Relaxed structures from a DFT study of interstitial Ti in InAlP2 (P-4m2)

They can include metastable forms and reference structures, such as a clean host or a free molecule. Learned potentials proposed many of the starting structures, and made any amorphous part.

A periodic cell (Al12In12P24Ti, charge +3, net moment 1 μB), relaxed in DD-RSH-CAM with forces of up to 0.14 eV/Å left:
49
Lattice="-4.0164 -8.0328 -5.6938 4.0164 -8.0328 5.6938 -8.0328 4.0164 5.6938" pbc="T T T"
Ti -4.015 -8.032 -2.854
Al -6.121 -5.935 -2.85
P -2.038 -12.09 -1.557
P -2.026 -3.98 -1.553
P -6.043 -8.036 -1.537
P -1.987 -8.034 -1.535
P -6.022 -3.998 -1.538
In -8.023 -3.999 0.014
In -4.022 -4.02 0.002
In -4.018 -8.031 0.21
P 0.004 -14.04 1.528
P -7.999 -1.995 1.542
P -4.043 -2.012 1.535
P -0.001 -2.029 1.527
P -4.015 -10.095 1.585
P -0.02 -10.072 1.566
P -7.991 -6.004 1.554
P -4.022 -5.974 1.597
P -0.02 -5.991 1.564
Al -6.026 -10.041 2.85
Al -9.95 -6.114 2.847
Al -2.103 -2.106 2.839
Al -9.943 -1.915 2.836
Al -2.013 -10.035 2.873
Al -6.02 -6.03 2.891
Al -2.014 -6.031 2.872
Al -6.018 -2.015 2.857
P -5.964 -12.053 4.111
P -5.989 -8.051 4.141
P -2 -8.034 4.134
P 1.94 -8.037 4.087
P -6.04 -4.013 4.142
P -5.974 0.015 4.112
P -2.023 -4.038 4.154
In -8.023 -7.937 5.594
In -8.005 -0.096 5.587
In -3.987 -8.018 5.693
In -0.015 -8.039 5.692
In -4.032 -4.037 5.696
In -0.02 -4.015 5.685
In -7.932 -4.015 5.788
In -4.098 -0.014 5.786
P -4.012 -6.029 7.241
P -0.02 -6.026 7.215
P -4.003 -2.042 7.249
Al -6.012 -6.026 8.503
Al -2.008 -6.017 8.512
Al -6.019 -2.016 8.508
In -4.026 -4.019 11.162

A periodic cell (Al12In12P24Ti, charge +2, net moment 2 μB), relaxed in DD-RSH-CAM:
49
Lattice="-4.0164 -8.0328 -5.6938 4.0164 -8.0328 5.6938 -8.0328 4.0164 5.6938" pbc="T T T"
Ti -3.994 -8.023 -2.894
Al -6.055 -5.918 -2.903
P -2.009 -12.069 -1.593
P -6.006 -3.986 -1.566
P -2.018 -3.981 -1.596
P -6.011 -8.03 -1.54
P -1.955 -8.043 -1.547
In -3.998 -12.038 -0.03
In -8.017 -3.985 -0.027
In -4.001 -4.014 -0.032
In -3.979 -8.033 0.149
P 0.014 -13.951 1.473
P 0.007 -10.032 1.508
P -7.982 -5.99 1.514
P 0.016 -5.949 1.522
P -7.998 -1.991 1.517
P -4.013 -2.001 1.502
P 0.002 -2.035 1.485
P -3.989 -10.081 1.563
P -3.984 -5.975 1.555
Al -6.009 -10.029 2.816
Al -1.977 -10.024 2.834
Al -9.944 -6.092 2.811
Al -5.991 -6.01 2.832
Al -1.977 -6.019 2.834
Al -2.063 -2.098 2.808
Al -5.999 -2.008 2.811
Al -9.983 -1.916 2.778
P -5.97 -12.042 4.083
P -5.958 -8.024 4.091
P -1.976 -8.023 4.108
P 1.983 -8.024 4.062
P -6.006 -4.002 4.103
P -1.99 -4.032 4.133
P -5.965 0.015 4.068
In -7.989 -7.926 5.556
In -7.997 -0.033 5.55
In -3.971 -8.014 5.662
In 0.021 -8.025 5.659
In -7.929 -3.963 5.726
In -4.004 -4.018 5.665
In -4.062 0.01 5.718
P -3.997 -6.015 7.207
P 0.009 -6.019 7.198
P -3.987 -2.015 7.209
Al -6.002 -6.014 8.474
Al -1.993 -6.009 8.485
Al -5.997 -2 8.482
In -4.007 -3.948 11.196

A periodic cell (Al12In12P24Ti, charge +1, net moment 3 μB), relaxed in DD-RSH-CAM:
49
Lattice="-4.0164 -8.0328 -5.6938 4.0164 -8.0328 5.6938 -8.0328 4.0164 5.6938" pbc="T T T"
Al -6.031 -6.021 -2.815
P -1.842 -4.026 -1.679
P -2.014 -12.04 -1.572
P -6.024 -8.043 -1.565
P -2.025 -8.037 -1.541
P -6.018 -4.018 -1.488
In -8.267 -4.026 -0.182
In -3.773 -4.025 -0.168
In -0.043 -12.057 0.02
In -7.981 -7.997 0.028
In -4.037 -8.023 0.009
In -0.022 -8.034 0
In 0.034 -4.008 0.047
Ti -6.026 -4.019 1.421
P -4.013 -10.043 1.549
P -7.983 -2.07 1.549
P -4.056 -2.052 1.548
P -0.012 -14.057 1.572
P -0.021 -10.041 1.553
P -7.996 -5.972 1.567
P -4.057 -5.987 1.55
P -0.019 -6.033 1.554
P -0.009 -1.995 1.569
Al -6.049 -10.033 2.783
Al -10.033 -6.007 2.847
Al -2.033 -6.011 2.839
Al 1.99 -6.018 2.844
Al -10.015 -2.071 2.805
Al -2.031 -2.023 2.842
Al -2.017 -10.05 2.87
Al -6.023 -6.157 2.963
Al -6.016 -1.885 2.962
P -6.205 -12.052 4.035
P -2.019 -8.027 4.119
P 1.963 -8.031 4.127
P -6.038 -4.024 4.133
P -2 -4.016 4.128
P -6.035 -8.126 4.204
P -5.998 0.089 4.195
In -3.986 -8.075 5.702
In -0.036 -8.052 5.695
In 3.926 -8.027 5.719
In -4.002 -4.008 5.66
In 0.004 -4.017 5.685
P -4.028 -6.028 7.194
P 0.012 -6.031 7.237
P -4.048 -2.005 7.217
Al -6.022 -5.99 8.492
Al -2.022 -6.033 8.471

A periodic cell (Al12In12P24Ti, net moment 4 μB), relaxed in DD-RSH-CAM:
49
Lattice="-4.0164 -8.0328 -5.6938 4.0164 -8.0328 5.6938 -8.0328 4.0164 5.6938" pbc="T T T"
Al -6.023 -6.054 -2.877
P -2.069 -12.024 -1.581
P -6.007 -8.042 -1.564
P -2.01 -8.02 -1.561
P -5.983 -4.041 -1.594
P -1.999 -4.007 -1.552
In -0.111 -11.959 -0.014
In -8.012 -8.03 -0.004
In -4.012 -8.035 0.004
In -0.006 -8.01 -0.007
In -7.929 -4.101 0.007
In -4.001 -4.032 0
P 0.014 -14.044 1.542
P -3.997 -2.017 1.538
P -0.001 -2.011 1.547
P -4.044 -10.039 1.566
P -0.036 -10.004 1.564
P -8.003 -6.056 1.591
P -4.011 -6.033 1.562
P -0.004 -6.014 1.552
P -7.973 -2.008 1.566
Al -6.062 -10.061 2.842
Al 1.987 -10.058 2.832
Al -10.042 -5.994 2.83
Al -2.004 -6.015 2.849
Al 2.003 -6.011 2.842
Al -5.985 -2.027 2.846
Al -2.003 -2.014 2.841
Al -2.045 -10.038 2.858
Al -5.992 -6.027 2.886
Al -10.011 -1.986 2.864
P -6.013 -12.091 4.13
P -2.011 -8.023 4.133
P 1.949 -8.035 4.1
P -2.018 -4.013 4.142
P -6.008 -0.028 4.147
P -6.036 -8.043 4.155
P -6.02 -4.017 4.154
In 3.929 -8.105 5.632
Ti -6.011 -10.055 5.713
In -0.015 -8.036 5.697
In -3.941 -7.937 5.75
In -4.016 -4.006 5.702
In -0.029 -4.012 5.71
In -8.02 -0.002 5.687
P -0.007 -6.031 7.242
P -4.034 -1.999 7.24
P -4.006 -5.975 7.298
Al -1.981 -6.053 8.574

A periodic cell (Al12In12P24Ti, charge -1, net moment 3 μB), relaxed in DD-RSH-CAM:
49
Lattice="-4.0164 -8.0328 -5.6938 4.0164 -8.0328 5.6938 -8.0328 4.0164 5.6938" pbc="T T T"
Al -6.038 -6.034 -2.879
P -2.037 -12.035 -1.574
P -6.02 -8.029 -1.558
P -6.004 -4.032 -1.571
P -1.999 -4.021 -1.556
P -2.008 -8.03 -1.55
In -0.061 -12.003 -0.001
In -8.021 -8.032 0.004
In -4.016 -8.027 0.004
In -7.975 -4.065 0.006
In -4.002 -4.024 -0.006
In -0.059 -0.049 -0.018
P -3.99 -2.009 1.538
P -0.024 -14.065 1.593
P -4.027 -10.039 1.552
P -0.026 -10.026 1.566
P -8.007 -6.04 1.575
P -4.017 -6.022 1.561
P 0.006 -6.026 1.557
P -7.994 -2.002 1.591
P 0.006 -2.021 1.556
Al 1.997 -10.067 2.829
Al -6.033 -10.046 2.839
Al -10.032 -6.002 2.836
Al -2.004 -6.017 2.846
Al -5.996 -2.006 2.828
Al -1.997 -2.006 2.846
Al -2.035 -10.043 2.859
Al -6.008 -6.014 2.891
Al -10.032 -2.009 2.855
P -6.019 -12.077 4.1
P 1.981 -8.05 4.109
P -6.023 -8.015 4.102
P -2.001 -8.026 4.132
P -6.019 -3.994 4.145
P -2.009 -4.012 4.143
P -6.016 -0.024 4.151
Ti -6.036 -10.038 5.699
In -3.974 -7.966 5.707
In 0.002 -8.03 5.69
In -8.031 -4.013 5.692
In -4.016 -4.01 5.7
In -0.006 -4.019 5.705
In -8.027 -0.008 5.692
P -0.031 -6.032 7.248
P -4.022 -2.005 7.243
P -4.01 -5.997 7.272
Al -6.014 -2.007 8.547
Al -2.012 -6.045 8.581

A periodic cell (Al12In12P24Ti, charge -2, net moment 4 μB), relaxed in DD-RSH-CAM:
49
Lattice="-4.0164 -8.0328 -5.6938 4.0164 -8.0328 5.6938 -8.0328 4.0164 5.6938" pbc="T T T"
Al -6.033 -6.034 -2.878
P -2.038 -12.035 -1.575
P -6.019 -8.031 -1.558
P -2.008 -8.032 -1.553
P -6.005 -4.031 -1.569
P -1.998 -4.019 -1.558
In -4.019 -12.054 0.016
In -0.058 -12.008 -0.001
In -8.023 -8.032 0.003
In -4.015 -8.025 0.004
In -7.981 -4.061 0.007
In -4.001 -4.023 -0.007
In -0.058 -0.041 -0.016
P -3.99 -2.01 1.539
P -0.019 -14.064 1.607
P -4.026 -10.038 1.553
P -0.029 -10.027 1.564
P -8.007 -6.04 1.572
P -4.014 -6.021 1.564
P 0.008 -6.026 1.558
P -7.995 -2.002 1.597
P 0.006 -2.02 1.554
Al 1.994 -10.065 2.827
Al -6.033 -10.047 2.84
Al -10.032 -6.003 2.833
Al -2.002 -6.018 2.849
Al -6.001 -2.006 2.827
Al -1.996 -2.006 2.845
Al -2.037 -10.043 2.861
Al -6.008 -6.02 2.891
Al -10.03 -2.008 2.853
P -6.02 -12.075 4.093
P 1.98 -8.051 4.111
P -6.025 -8.019 4.09
P -2.001 -8.026 4.136
P -6.018 -3.996 4.14
P -2.007 -4.012 4.144
P -6.016 -0.022 4.147
Ti -6.038 -10.037 5.697
In -3.982 -7.968 5.707
In 0.003 -8.029 5.694
In -8.029 -4.013 5.689
In -4.017 -4.013 5.698
In -8.025 -0.008 5.69
P -4.021 -2.006 7.24
P -4.013 -5.997 7.271
P -0.029 -6.033 7.255
Al -6.012 -2.008 8.548
Al -2.015 -6.039 8.583

A periodic cell (Al12In12P24Ti, charge -1, net moment 3 μB), relaxed in DD-RSH-CAM:
49
Lattice="-4.0164 -8.0328 -5.6938 4.0164 -8.0328 5.6938 -8.0328 4.0164 5.6938" pbc="T T T"
Al -6.01 -6.05 -2.881
P -2.084 -12.026 -1.586
P -6 -8.04 -1.568
P -2.008 -8.03 -1.559
P -5.984 -4.038 -1.589
P -1.99 -4.008 -1.554
In -0.121 -11.962 -0.029
In -8.008 -8.027 -0.008
In -4.009 -8.037 0.008
In -7.936 -4.092 0.012
In -3.996 -4.031 -0.006
P -0.004 -6.017 1.546
P -3.992 -2.019 1.539
P 0.003 -2.006 1.542
P 0.035 -14.042 1.56
P -4.055 -10.036 1.577
P -0.04 -10.013 1.564
P -7.997 -6.057 1.588
P -4.004 -6.03 1.56
P -7.968 -2.009 1.579
Al 1.985 -10.058 2.831
Al -10.038 -5.996 2.824
Al 2 -6.013 2.839
Al -5.985 -2.022 2.842
Al -1.997 -2.012 2.839
Al -6.077 -10.059 2.858
Al -2.048 -10.038 2.86
Al -5.983 -6.029 2.887
Al -2.003 -6.016 2.852
Al -10 -1.995 2.873
P -6.016 -12.094 4.122
P -2.012 -8.024 4.137
P 1.943 -8.035 4.098
P -6.018 -4.014 4.147
P -2.018 -4.011 4.143
P -6.004 -0.025 4.145
P -6.049 -8.03 4.152
In 3.928 -8.099 5.621
Ti -6.026 -10.055 5.719
In -0.015 -8.036 5.703
In -3.953 -7.946 5.745
In -8.033 -4.002 5.686
In -4.019 -4.011 5.701
In -0.034 -4.01 5.721
In -8.013 0.002 5.685
P -0.003 -6.032 7.249
P -4.038 -1.998 7.235
P -4.01 -5.979 7.296
Al -1.983 -6.05 8.574

A periodic cell (Al12In12P24Ti, charge +1, net moment 3 μB), relaxed in HSE06 with forces of up to 0.10 eV/Å left:
49
Lattice="-4.0164 -8.0328 -5.6938 4.0164 -8.0328 5.6938 -8.0328 4.0164 5.6938" pbc="T T T"
Al -2.027 -6.035 -2.854
Al -5.977 -6.062 -2.821
P -2.044 -12.02 -1.556
P -2.046 -8.06 -1.559
P -6.032 -4.023 -1.582
P -1.99 -4.026 -1.557
P -5.96 -8.08 -1.542
Ti -4.004 -10.047 -1.422
In -4.017 -3.986 -0.058
In -0.012 -12.033 -0.009
In -0.021 -8.044 0.003
In -8.023 -3.986 -0.023
In -0.003 -4.038 0.025
In -3.993 -7.819 0.178
P -0.003 -14.043 1.532
P -4.013 -10.051 1.497
P 0.008 -10.038 1.546
P -7.941 -6.034 1.476
P -4.109 -2.014 1.517
P -0.002 -6.041 1.557
P -3.995 -5.872 1.647
P -8.052 -2.01 1.552
P 0.007 -2.006 1.555
Al -9.903 -6.028 2.734
Al -2.126 -2.014 2.743
Al -6.018 -10.046 2.833
Al -2.005 -10.043 2.816
Al -6.025 -6.012 2.901
Al -1.954 -5.998 2.895
Al 1.997 -6.015 2.852
Al -6.076 -2.015 2.877
P -6.027 -12.047 4.143
P -6.028 -8.042 4.141
P -2.036 -8.039 4.125
P 2.019 -8.03 4.139
P -6.024 -4.011 4.178
P -1.951 -3.979 4.167
P -6.03 -0.013 4.17
In -0.012 -8.066 5.63
In -8.03 -12.034 5.695
In -4.027 -8.031 5.706
In -3.995 -4.003 5.71
In -3.988 -0.053 5.67
In 0.023 -4.245 5.873
P -4.015 -6.022 7.24
P 0 -6.189 7.345
P -4.02 -2.007 7.264
Al -6.018 -6.025 8.54
Al -2.047 -6.043 8.584

A periodic cell (Al12In12P24Ti, charge +1, net moment 3 μB), relaxed in DD-RSH-CAM with forces of up to 0.10 eV/Å left:
49
Lattice="-4.0164 -8.0328 -5.6938 4.0164 -8.0328 5.6938 -8.0328 4.0164 5.6938" pbc="T T T"
Al -2.027 -6.036 -2.853
Al -5.976 -6.062 -2.818
P -2.045 -12.021 -1.559
P -2.048 -8.06 -1.561
P -6.034 -4.023 -1.587
P -1.99 -4.025 -1.563
P -5.958 -8.079 -1.543
Ti -4.004 -10.047 -1.424
In -4.017 -3.984 -0.058
In -0.011 -12.033 -0.01
In -0.022 -8.042 0.004
In -8.024 -3.985 -0.021
In -0.004 -4.04 0.025
In -3.993 -7.814 0.181
P -0.003 -14.044 1.539
P -4.011 -10.051 1.497
P -7.939 -6.035 1.484
P -4.109 -2.015 1.525
P 0.007 -10.038 1.55
P -0.004 -6.041 1.566
P -8.052 -2.011 1.561
P 0.008 -2.006 1.556
P -3.994 -5.866 1.658
Al -9.904 -6.028 2.735
Al -2.125 -2.014 2.743
Al -6.015 -10.046 2.83
Al -2.006 -10.044 2.816
Al -6.024 -6.014 2.903
Al -1.954 -5.998 2.901
Al 1.997 -6.016 2.853
Al -6.077 -2.016 2.881
P -6.026 -12.046 4.137
P -6.027 -8.045 4.136
P -2.038 -8.041 4.122
P 2.019 -8.031 4.132
P -6.023 -4.011 4.175
P -1.95 -3.979 4.167
P -6.03 -0.015 4.167
In -0.011 -8.068 5.631
In -8.03 -12.033 5.692
In -4.027 -8.033 5.709
In -3.994 -4.002 5.713
In -3.988 -0.054 5.672
In 0.025 -4.25 5.875
P -4.013 -6.021 7.246
P -4.02 -2.006 7.272
P 0 -6.194 7.355
Al -6.018 -6.025 8.538
Al -2.046 -6.043 8.586

A periodic cell (Al12In12P24Ti, charge +4), relaxed in HSE06:
49
Lattice="-4.0164 -8.0328 -5.6938 4.0164 -8.0328 5.6938 -8.0328 4.0164 5.6938" pbc="T T T"
Al -6.147 -5.907 -2.851
Ti -4.013 -8.036 -2.849
P -5.985 -8.04 -1.568
P -2.038 -8.034 -1.566
P -2.044 -12.098 -1.543
P -6.021 -3.992 -1.524
P -2.029 -3.97 -1.541
In -8.03 -3.992 0.01
In -4.026 -4.021 0.007
In -4.016 -8.033 0.236
P -7.979 -5.998 1.537
P -7.995 -1.993 1.532
P -4.046 -2.007 1.524
P 0 -14.095 1.565
P -4.019 -10.099 1.58
P -0.026 -10.084 1.57
P -4.023 -5.97 1.592
P -0.02 -5.981 1.564
P 0.007 -1.976 1.56
Al -6.03 -10.038 2.848
Al -9.92 -6.142 2.842
Al -2.127 -2.132 2.84
Al -9.919 -1.891 2.837
Al -2.023 -10.032 2.876
Al -6.017 -6.04 2.892
Al -2.019 -6.039 2.875
Al -6.019 -2.016 2.855
P -5.963 -12.049 4.113
P -2.002 -8.036 4.142
P 1.939 -8.034 4.097
P -6.054 -4.018 4.138
P -5.962 0.023 4.11
P -5.986 -8.058 4.152
P -2.023 -4.046 4.164
In -8.019 -7.92 5.579
In -7.998 -0.115 5.569
In -3.985 -8.013 5.692
In -0.019 -8.036 5.688
In -4.041 -4.041 5.691
In -0.026 -4.015 5.691
In -7.909 -4.019 5.808
In -4.115 -0.017 5.799
P -4.013 -6.026 7.231
P -0.027 -6.03 7.208
P -3.998 -2.048 7.233
Al -6.004 -6.018 8.5
Al -2.015 -6.008 8.507
Al -6.008 -2.019 8.504
In -4.022 -4.015 11.14

A periodic cell (Al12In12P24Ti, charge +3, atomic moments summing to 0.8 μB), relaxed in HSE06:
49
Lattice="-4.0164 -8.0328 -5.6938 4.0164 -8.0328 5.6938 -8.0328 4.0164 5.6938" pbc="T T T"
Ti -4.014 -8.029 -2.851
Al -6.129 -5.922 -2.851
P -2.04 -12.089 -1.55
P -6.028 -8.031 -1.545
P -2 -8.038 -1.546
P -6.025 -3.994 -1.527
P -2.024 -3.984 -1.548
In -8.028 -3.998 0.015
In -4.021 -4.022 0
In -4.015 -8.032 0.202
P -0.005 -14.052 1.535
P -7.991 -6.001 1.546
P -7.997 -1.995 1.537
P -4.042 -2.013 1.526
P -0.003 -2.013 1.536
P -4.016 -10.09 1.576
P -0.018 -10.088 1.556
P -4.02 -5.976 1.586
P -0.016 -5.977 1.554
Al -6.027 -10.041 2.849
Al -9.946 -6.12 2.843
Al -2.109 -2.113 2.84
Al -9.941 -1.91 2.831
Al -2.012 -10.036 2.868
Al -6.018 -6.028 2.888
Al -2.011 -6.03 2.868
Al -6.016 -2.017 2.86
P -5.968 -12.053 4.118
P -5.984 -8.049 4.142
P -2.001 -8.034 4.136
P 1.946 -8.04 4.1
P -5.956 0.013 4.121
P -6.055 -4.015 4.154
P -2.028 -4.039 4.164
In -8.019 -7.96 5.586
In -7.997 -0.074 5.581
In -3.986 -8.018 5.691
In -0.017 -8.039 5.69
In -4.04 -4.038 5.699
In -0.022 -4.011 5.686
In -7.952 -4.016 5.799
In -4.076 -0.017 5.794
P -4.011 -6.03 7.237
P -0.022 -6.025 7.206
P -4.007 -2.045 7.248
Al -6.012 -6.028 8.504
Al -2.007 -6.019 8.514
Al -6.021 -2.017 8.513
In -4.022 -4.019 11.173

A periodic cell (Al12In12P24Ti, charge +2, atomic moments summing to 1.4 μB), relaxed in HSE06:
49
Lattice="-4.0164 -8.0328 -5.6938 4.0164 -8.0328 5.6938 -8.0328 4.0164 5.6938" pbc="T T T"
Ti -3.995 -8.021 -2.896
Al -6.057 -5.917 -2.909
P -2.009 -12.069 -1.587
P -6.005 -3.988 -1.563
P -2.016 -3.982 -1.593
P -6 -8.033 -1.544
P -1.971 -8.043 -1.546
In -3.999 -12.037 -0.03
In -8.016 -3.987 -0.027
In -4.001 -4.013 -0.034
In -3.979 -8.036 0.15
P 0.014 -13.953 1.477
P 0.008 -10.035 1.502
P -7.979 -5.99 1.51
P -3.984 -5.977 1.545
P 0.016 -5.949 1.515
P -7.996 -1.993 1.512
P -4.013 -2 1.496
P 0.007 -2.027 1.494
P -3.99 -10.08 1.557
Al -6.009 -10.029 2.817
Al -1.978 -10.025 2.834
Al -9.94 -6.093 2.812
Al -5.989 -6.009 2.832
Al -1.978 -6.022 2.831
Al -2.067 -2.102 2.809
Al -5.998 -2.006 2.812
Al -9.982 -1.915 2.773
P -5.974 -12.041 4.092
P -5.959 -8.023 4.097
P -1.977 -8.024 4.113
P 1.986 -8.022 4.071
P -6.008 -4.001 4.11
P -1.989 -4.035 4.136
P -5.963 0.017 4.079
In -7.99 -7.93 5.556
In -7.999 -0.028 5.552
In -3.972 -8.016 5.663
In 0.021 -8.023 5.659
In -7.936 -3.965 5.723
In -4.003 -4.019 5.664
In -4.054 0.011 5.718
P -3.997 -6.016 7.202
P 0.006 -6.017 7.192
P -3.986 -2.015 7.202
Al -6.002 -6.012 8.475
Al -1.994 -6.008 8.486
Al -5.996 -1.999 8.482
In -4.007 -3.943 11.203

A periodic cell (Al12In12P24Ti, charge +1, atomic moments summing to 2.1 μB), relaxed in HSE06:
49
Lattice="-4.0164 -8.0328 -5.6938 4.0164 -8.0328 5.6938 -8.0328 4.0164 5.6938" pbc="T T T"
Al -6.031 -6.024 -2.819
P -1.852 -4.025 -1.667
P -2.014 -12.043 -1.567
P -6.024 -8.044 -1.56
P -2.025 -8.037 -1.534
P -6.02 -4.019 -1.494
In -8.262 -4.025 -0.181
In -3.783 -4.024 -0.169
In -0.042 -12.057 0.019
In -7.981 -8 0.026
In -4.038 -8.021 0.009
In -0.02 -8.034 -0.001
In 0.032 -4.006 0.046
Ti -6.028 -4.019 1.419
P -4.015 -10.042 1.543
P -0.019 -10.041 1.546
P -4.056 -5.986 1.548
P -0.018 -6.032 1.547
P -7.985 -2.065 1.547
P -4.057 -2.049 1.546
P -0.01 -14.056 1.566
P -7.997 -5.976 1.564
P -0.009 -1.995 1.564
Al -6.049 -10.035 2.785
Al -10.034 -6.007 2.849
Al -2.031 -6.011 2.84
Al 1.99 -6.021 2.843
Al -10.016 -2.07 2.808
Al -2.03 -2.024 2.842
Al -2.017 -10.047 2.865
Al -6.024 -6.159 2.961
Al -6.017 -1.884 2.963
P -6.197 -12.053 4.045
P -2.018 -8.028 4.125
P 1.966 -8.032 4.134
P -6.038 -4.025 4.134
P -2 -4.017 4.134
P -6.034 -8.125 4.208
P -5.999 0.088 4.201
In -3.984 -8.073 5.702
In -0.035 -8.051 5.694
In 3.93 -8.027 5.719
In -4.002 -4.009 5.66
In 0.004 -4.016 5.685
P -4.027 -6.027 7.191
P 0.011 -6.03 7.23
P -4.046 -2.006 7.213
Al -6.022 -5.991 8.493
Al -2.022 -6.033 8.472

A periodic cell (Al12In12P24Ti, atomic moments summing to 2.2 μB), relaxed in HSE06:
49
Lattice="-4.0164 -8.0328 -5.6938 4.0164 -8.0328 5.6938 -8.0328 4.0164 5.6938" pbc="T T T"
Al -6.028 -6.049 -2.873
P -2.064 -12.027 -1.575
P -6.009 -8.041 -1.56
P -2.009 -8.024 -1.552
P -5.987 -4.038 -1.58
P -1.997 -4.011 -1.55
In -0.107 -11.961 -0.012
In -8.011 -8.033 -0.002
In -4.014 -8.032 0.003
In -0.004 -8.012 -0.005
In -7.938 -4.091 0.008
In -3.999 -4.03 -0.001
P 0.007 -14.044 1.544
P -0.003 -6.013 1.546
P -3.994 -2.015 1.533
P 0 -2.012 1.542
P -4.039 -10.038 1.556
P -0.034 -10.007 1.56
P -8.007 -6.051 1.579
P -4.012 -6.031 1.556
P -7.973 -2.005 1.57
Al -6.053 -10.059 2.841
Al 1.987 -10.057 2.835
Al -10.042 -5.995 2.83
Al -2.005 -6.015 2.847
Al 2.004 -6.013 2.842
Al -5.982 -2.024 2.848
Al -2.001 -2.015 2.842
Al -2.044 -10.04 2.858
Al -5.997 -6.023 2.88
Al -10.015 -1.993 2.865
P -6.013 -12.093 4.129
P -2.01 -8.024 4.137
P 1.956 -8.035 4.11
P -2.019 -4.014 4.148
P -6.036 -8.037 4.154
P -6.019 -4.017 4.159
P -6.007 -0.026 4.154
In 3.937 -8.105 5.636
Ti -6.016 -10.051 5.715
In -0.015 -8.035 5.696
In -3.942 -7.946 5.744
In -4.016 -4.007 5.704
In -0.027 -4.012 5.708
In -8.021 -0.001 5.686
P -0.01 -6.031 7.236
P -4.03 -2.001 7.239
P -4.01 -5.983 7.286
Al -1.987 -6.055 8.569

A periodic cell (Al12In12P24Ti, charge -1, atomic moments summing to 2.5 μB), relaxed in HSE06:
49
Lattice="-4.0164 -8.0328 -5.6938 4.0164 -8.0328 5.6938 -8.0328 4.0164 5.6938" pbc="T T T"
Al -6.04 -6.033 -2.87
Al -2 -6.025 -2.833
P -2.032 -12.036 -1.565
P -6.022 -8.033 -1.55
P -6.012 -4.029 -1.56
P -2.008 -8.033 -1.543
P -1.998 -4.018 -1.548
In -0.051 -12.012 0.001
In -8.023 -8.03 0.007
In -4.017 -8.025 0.003
In -7.986 -4.056 0.007
In -4.004 -4.019 -0.009
In -0.049 -0.041 -0.015
P -4.024 -10.038 1.544
P -3.993 -2.007 1.534
P 0.007 -2.018 1.549
P -0.028 -14.068 1.605
P -0.024 -10.03 1.558
P -8.01 -6.033 1.565
P -4.015 -6.017 1.552
P 0.005 -6.025 1.553
P -7.992 -2.002 1.6
Al -6.033 -10.045 2.832
Al -10.032 -6.004 2.835
Al -2.005 -6.019 2.847
Al -5.996 -2.007 2.835
Al -1.998 -2.007 2.844
Al -2.034 -10.044 2.858
Al -6.009 -6.013 2.882
P -6.019 -12.08 4.091
P 1.988 -8.05 4.118
P -6.023 -8.011 4.093
P -2.003 -8.028 4.139
P -2.01 -4.013 4.148
P -6.016 -3.999 4.152
P -6.014 -0.02 4.156
Ti -6.037 -10.037 5.7
In -3.982 -7.978 5.704
In 0.002 -8.029 5.688
In -8.03 -4.014 5.693
In -4.015 -4.013 5.701
In -0.005 -4.019 5.704
In -8.024 -0.006 5.692
P -0.027 -6.033 7.242
P -4.024 -2.005 7.236
P -4.013 -6.005 7.259
Al -6.035 -6.049 8.522
Al -6.015 -2.008 8.548
Al -2.013 -6.045 8.572

A periodic cell (Al12In12P24Ti, charge -2, atomic moments summing to 2.3 μB), relaxed in HSE06:
49
Lattice="-4.0164 -8.0328 -5.6938 4.0164 -8.0328 5.6938 -8.0328 4.0164 5.6938" pbc="T T T"
Al -6.035 -6.034 -2.869
P -2.032 -12.036 -1.566
P -6.021 -8.035 -1.551
P -6.013 -4.027 -1.558
P -1.997 -4.016 -1.551
P -2.007 -8.035 -1.546
In -4.019 -12.054 0.016
In -0.049 -12.018 0.001
In -8.024 -8.03 0.005
In -4.016 -8.023 0.003
In -7.991 -4.051 0.007
In -4.003 -4.019 -0.01
In -0.047 -0.033 -0.014
P -4.024 -10.037 1.545
P -3.993 -2.008 1.536
P 0.007 -2.016 1.547
P -0.022 -14.067 1.62
P -0.027 -10.03 1.556
P -8.01 -6.033 1.562
P -4.012 -6.016 1.555
P 0.008 -6.026 1.553
P -7.993 -2.002 1.606
Al -6.032 -10.046 2.834
Al -10.032 -6.005 2.832
Al -6.001 -2.007 2.834
Al -1.996 -2.006 2.843
Al -2.036 -10.044 2.86
Al -6.009 -6.019 2.882
Al -2.003 -6.02 2.85
Al -10.03 -2.009 2.859
P -6.02 -12.077 4.084
P 1.986 -8.051 4.12
P -6.025 -8.015 4.082
P -2.005 -8.028 4.143
P -6.016 -4.002 4.147
P -2.007 -4.013 4.149
P -6.014 -0.018 4.152
Ti -6.039 -10.036 5.698
In -3.991 -7.981 5.704
In 0.003 -8.029 5.692
In -8.028 -4.014 5.689
In -4.016 -4.016 5.7
In -8.023 -0.006 5.69
P -0.025 -6.034 7.249
P -4.024 -2.006 7.234
P -4.015 -6.006 7.259
Al -6.037 -6.047 8.519
Al -6.013 -2.009 8.549
Al -2.016 -6.039 8.574
